Compound & System & Functional & Remark & Result \\
\hline
reaction Cu(acac)2* → Cu(acac)* + acac* on Al-terminated θ-CuAl2(001) precovered with 10.9 O per nm² & 1.83 nm² cell, acac: acetylacetonate & harmonic transition-state theory on optB88-vdW//rev-vdW-DF2 & the same calculation in rev-vdW-DF2 missed its lab check on clean surfaces' barriers; the surface itself rearranges; the layer rearranges into a lower form than its reference; an adsorbed state may be short-lived; it may split as it lands; the layer has a lower arrangement that the search missed; counts from the reactant's rearranged layer; the top may be too high, as its layer is in a higher form than the reactant's; only an estimate, as no saddle converged; further bonds break past the saddle & decadic logarithm of the forward rate coefficient in s⁻¹ at 200 °C 11.8; decadic logarithm of the forward rate coefficient in s⁻¹ at 300 °C 11.7; decadic logarithm of the forward rate coefficient in s⁻¹ at 400 °C 11.6 \\
reaction Mo(CH2CHCH2)(Cp)* → Mo(CH2CHCH2)* + (Cp)* on Mo(321) & - & harmonic transition-state theory on rev-vdW-DF2 & this method missed its lab check on barriers; the barrier may be too low, as DFT didn't follow the whole path; the barrier may be far too high, as the path may not begin at the reactant's lowest pose & decadic logarithm of the forward rate coefficient in s⁻¹ at 200 °C 2.9; decadic logarithm of the forward rate coefficient in s⁻¹ at 300 °C 4.8; decadic logarithm of the forward rate coefficient in s⁻¹ at 400 °C 6.2; log10(k_rev/s⁻¹) at 300 °C, per site at unit coverages 2.7 \\
I loss from SiCl3I* to give SiCl3* and I* on Si-terminated C49-TiSi2(021) (a axis shortest, b axis longest) & - & harmonic transition-state theory on RPBE//rev-vdW-DF2 & the reactant is unbound in this method, so this means little & decadic logarithm of the forward rate coefficient in s⁻¹ at 200 °C 8.5; decadic logarithm of the forward rate coefficient in s⁻¹ at 300 °C 9.3; decadic logarithm of the forward rate coefficient in s⁻¹ at 400 °C 9.8 \\
conversion of the ring species cyclo[CH(SiCl2)CHCHCHCH]* to cyclo[CH(SiCl)CHCHCHCH]* with release of Cl* onto Co/Si-terminated CoSi(100) & - & harmonic transition-state theory on RPBE//rev-vdW-DF2 & - & decadic logarithm of the forward rate coefficient in s⁻¹ at 200 °C 7.9; decadic logarithm of the forward rate coefficient in s⁻¹ at 300 °C 8.6; decadic logarithm of the forward rate coefficient in s⁻¹ at 400 °C 9.1; log10(k_rev/s⁻¹) at 300 °C, per site at unit coverages 8.6 \\
the reaction OH* → H* + O* on Ru(10-11) & - & harmonic transition-state theory on optB88-vdW//rev-vdW-DF2 & the same calculation in rev-vdW-DF2 missed its lab check on barriers & decadic logarithm of the forward rate coefficient in s⁻¹ at 200 °C 6.4; decadic logarithm of the forward rate coefficient in s⁻¹ at 300 °C 7.6; decadic logarithm of the forward rate coefficient in s⁻¹ at 400 °C 8.4; log10(k_rev/s⁻¹) at 300 °C, per site at unit coverages 2.1 \\
formation of adsorbed cyclopentadiene and H* from cyclo[CH2CH2CHCHCH]* on Cu(111) & - & harmonic transition-state theory on RPBE//rev-vdW-DF2 & - & decadic logarithm of the forward rate coefficient in s⁻¹ at 200 °C 7.4; decadic logarithm of the forward rate coefficient in s⁻¹ at 300 °C 8.4; decadic logarithm of the forward rate coefficient in s⁻¹ at 400 °C 9.2; log10(k_rev/s⁻¹) at 300 °C, per site at unit coverages 9.3 \\
fluorine loss from adsorbed SiClF (SiClF* → SiCl* + F*) on the Ni/Si-terminated NiSi(010) slab with bulk axes b < a < c & - & harmonic transition-state theory on RPBE//rev-vdW-DF2 & - & decadic logarithm of the forward rate coefficient in s⁻¹ at 200 °C 9.1; decadic logarithm of the forward rate coefficient in s⁻¹ at 300 °C 9.7; decadic logarithm of the forward rate coefficient in s⁻¹ at 400 °C 10.1; log10(k_rev/s⁻¹) at 300 °C, per site at unit coverages 5.6 \\
reaction Ta((CH3)3CNH)(NH)* + H* → Ta(NH)* + (CH3)3CNH2* on N-terminated ε-TaN(10-11) & - & harmonic transition-state theory on r²SCAN+rVV10//rev-vdW-DF2 & the same calculation in rev-vdW-DF2 missed its lab check on barriers; the saddle is only one stage's, and another may be higher; DFT didn't follow the whole path & log₁₀(k1/s⁻¹), forward step, per site with θ = 1 for each adsorbed reactant, T = 200 °C -19.1; log₁₀(k1/s⁻¹), forward step, per site with θ = 1 for each adsorbed reactant, T = 300 °C -13.3; log₁₀(k1/s⁻¹), forward step, per site with θ = 1 for each adsorbed reactant, T = 400 °C -9.2; log10(k_rev/s⁻¹) at 300 °C, per site at unit coverages -1.8 \\
reaction AlH3(N(CH3)3)* → AlH2(N(CH3)3)* + H* on Ir(111) precovered with 11.6 F per nm² & lateral cell area: 1.03 nm² & harmonic transition-state theory on rev-vdW-DF2 & this method missed its lab check on clean surfaces' barriers; it may split as it lands; the saddle has no imaginary mode on a rigid slab; may be too fast, as any rise to the separated fragments isn't counted & decadic logarithm of the forward rate coefficient in s⁻¹ at 200 °C 10.6; decadic logarithm of the forward rate coefficient in s⁻¹ at 300 °C 10.9; decadic logarithm of the forward rate coefficient in s⁻¹ at 400 °C 11.1 \\
the reaction CH3NH* → CH2NH* + H* on Si-terminated tetragonal MoSi2(112) & - & harmonic transition-state theory on RPBE//rev-vdW-DF2 & - & decadic logarithm of the forward rate coefficient in s⁻¹ at 200 °C -1.7; decadic logarithm of the forward rate coefficient in s⁻¹ at 300 °C 0.6; decadic logarithm of the forward rate coefficient in s⁻¹ at 400 °C 2.2; log10(k_rev/s⁻¹) at 300 °C, per site at unit coverages 5.2 \\
the reaction W((CH3)3CN)2(N(CH3)2)2* + O* → W((CH3)3CN)2(CH3NCH2)(N(CH3)2)* + OH* on W(110) & - & harmonic transition-state theory on optB88-vdW//rev-vdW-DF2 & the same calculation in rev-vdW-DF2 missed its lab check on barriers & log₁₀(k1/s⁻¹), forward step, per site with θ = 1 for each adsorbed reactant, T = 200 °C -5.1; log₁₀(k1/s⁻¹), forward step, per site with θ = 1 for each adsorbed reactant, T = 300 °C -2.0; log₁₀(k1/s⁻¹), forward step, per site with θ = 1 for each adsorbed reactant, T = 400 °C 0.2; log10(k_rev/s⁻¹) at 300 °C, per site at unit coverages 0.3 \\
CCHCHCCHC* dissociation into CCHCHC* and CHC* on O-precovered Rh(111) (6.0 O/nm²) & lateral cell area: 1.01 nm² & harmonic transition-state theory on rev-vdW-DF2 & this method missed its lab check on clean surfaces' barriers & decadic logarithm of the forward rate coefficient in s⁻¹ at 200 °C -5.1; decadic logarithm of the forward rate coefficient in s⁻¹ at 300 °C -1.9; decadic logarithm of the forward rate coefficient in s⁻¹ at 400 °C 0.4; log10(k_rev/s⁻¹) at 300 °C, per site at unit coverages 4.3 \\